Simulation summary

In the lab, Cr2CoGa (phase not stated) shows a saturation magnetisation of 0.0528 T (possibly incomplete atomic order).
Q: What does r²SCAN give for Cr2CoGa (P3m1, No. 156)?
A: The maximum on-site magnetic moment is 3.10 μ_B, the volume magnetization μ_0M is 0.06 T and the magnitude of the spin polarisation of the Fermi-level density of states is 47 %.

Task: estimate the r²SCAN result for Sc3ZrN (Pm-3m).
Answer: maximum on-site magnetic moment 1.26 μ_B, volume magnetization μ_0M 0.00 T, magnitude of the spin polarisation of the Fermi-level density of states 0.00 % and E(lowest non-FM order) − E(FM) -16 meV per magnetic atom

Task: estimate the r²SCAN result for Ga2TiO2 (P2_12_12, No. 18).
Answer: V/N 15 Å^3/atom

Q: What does r²SCAN give for Mn8Cu3Ga5 (P4/mmm, No. 123)?
A: The heat of formation is -0.2 eV atom⁻¹.

Q: What does r²SCAN give for BaMg2O3 (Immm, No. 71)?
A: The net magnetic moment μ is 0.0 Bohr magnetons per atom.

Task: estimate the r²SCAN result for BaCu4O5 (C2/m, No. 12).
Answer: heat of formation -1.1 eV atom⁻¹

Q: What does r²SCAN give for AcFeO3 (Imma)?
A: The volumetric mass density is 8.71 g/cc, the E_compound − E_competing phases is -108 meV/atom and the cohesive energy E_c is 6.14 eV atom⁻¹.

Q: What does r²SCAN give for CoRh2Se4 (Fd-3m, No. 227)?
A: The volumetric mass density is 7.01 g/cc, the E_compound − E_competing phases is -21 meV/atom and the cohesive energy E_c is 4.14 eV atom⁻¹.